formula, system, functional, remark, ΔE_elec of reaction [eV], "free energy of reaction, ΔG_r, at 200 °C and a partial pressure of 1 bar for each gas [eV]", "free energy of reaction, ΔG_r, at 300 °C and a partial pressure of 1 bar for each gas [eV]", "free energy of reaction, ΔG_r, at 400 °C and a partial pressure of 1 bar for each gas [eV]"
reaction CoCp(CO)2(g) + Si2H6(g) → CoSi2(s) + CpH(g) + 2 CO(g) + 5/2 H2(g), -, optB88-vdW//rev-vdW-DF2, "this method missed its lab check, putting depositions too far uphill", 0.07, -2.05, -2.46, -2.86
reaction W((CH3)3CN)2(N(CH3)2)2(g) + 12 HCOOH(g) → W(s) + 24 CO(g) + 27 H2(g) + 2 N2(g), -, RPBE//rev-vdW-DF2, "this method missed its lab check, putting depositions too far uphill", 30.22, -2.52, -7.93, -13.38
reaction 54/13 ZrAl3(s) + Zr(CH3O)(MeCp)2(CH3)(g) → 1/3 Al2O3(s) + 2.949 Al4C3(s) + 67/13 ZrC(s) + 10 H2(g), -, r²SCAN+rVV10//rev-vdW-DF2, "this method missed its lab check, putting depositions too far uphill", -6.08, -12.68, -13.55, -14.45
the reaction Ni(CH2CHCH2)Cp(g) + 8 H2O2(g) → Ni(s) + 8 CO2(g) + 13 H2(g), -, r²SCAN+rVV10//rev-vdW-DF2, "this method missed its lab check, putting depositions too far uphill", -21.35, -30.28, -31.64, -33.02
the reaction Ir(C2H4)2Cp(g) + 2 H2(g) → Ir(s) + 5/6 CpH(g) + 11/6 C2H4(g) + 7/6 CH4(g), -, rev-vdW-DF2, "this method missed its lab check, putting depositions too far uphill", -1.47, -2.14, -2.31, -2.48
reaction 21/5 CuAl(s) + [CuI]3(g) → 4/5 Cu9Al4(s) + AlI3(s), -, optB88-vdW//rev-vdW-DF2, "this method missed its lab check, putting depositions too far uphill", -3.97, -2.98, -2.79, -2.61
reaction Pt(acac)2(g) + 5 H2(g) → Pt(s) + 4 CO(g) + 6 CH4(g), acac: acetylacetonate, r²SCAN+rVV10//rev-vdW-DF2, "this method missed its lab check, putting depositions too far uphill", -1.46, -4.57, -5.27, -5.94
the reaction MoF5(g) + 5 Al(CH3)3(g) → Mo(s) + 5 Al(CH3)2F(g) + 5/2 C2H6(g), -, optB88-vdW//rev-vdW-DF2, "this method missed its lab check, putting depositions too far uphill", -7.97, -8.26, -8.36, -8.45
the reaction Co(EtCp)2(g) + 5/3 (CH3)2NNH2(g) → Co(s) + 7 C2H4(g) + 10/3 HCN(g), -, optB88-vdW//rev-vdW-DF2, "this method missed its lab check, putting depositions too far uphill", 6.41, -0.40, -1.66, -2.91
reaction Sc(Me-amd)3(g) + 1/2 Si2H6(g) → ScSi(s) + 3 C2H4(g) + 6 HCN(g) + 6 H2(g), "Me-amd: N,N'-dimethylacetamidinate", optB88-vdW//rev-vdW-DF2, "this method missed its lab check, putting depositions too far uphill", 14.16, 3.39, 1.50, -0.39
the reaction 2 NiCp(NO)(g) + 15/2 Al(CH3)2Cl(g) → Ni2Al3(s) + 2 AlCp(g) + 5/2 AlCl3(g) + 2 CO(g) + 3 H2(g) + N2(g) + 13 CH3(g), -, RPBE//rev-vdW-DF2, "this method missed its lab check, putting depositions too far uphill", 21.05, 10.95, 9.23, 7.51
reaction Mo((CH3)3CN)2(N(CH3)2)2(g) + 5 SiHCl3(g) → MoSi2(s) + 3 SiCl4(g) + 2 CH3C(CH2)CH3(g) + 4 HCN(g) + 6 H2(g) + 3 HCl(g), -, RPBE//rev-vdW-DF2, "this method missed its lab check, putting depositions too far uphill", 8.22, -1.00, -2.60, -4.20